Calculated properties

| formula | case | method | remark | ¹⁷O C_Q [MHz] |
|---|---|---|---|---|
| underdense amorphous InGaZnO$_4$ of density 5.53 g/cm³ | O atom (bonded to 1 In, 1 Ga and 1 Zn; 2.98 Å from the defect) at an O vacancy holding one H (charge -1; as H on metal; the missing O was bonded to 2 In, 1 Ga and 1 Zn; nearest metals Zn at 1.9 Å, Ga at 2.0 Å, In at 2.6 Å, In at 2.8 Å and Ga at 3.2 Å) | LAK on r2SCAN geometries | such values missed their lab check; a learned potential made the glass; metals trap two of the electrons, and in HSE06 such forms are almost never as stable as charge +1 | 5.09 |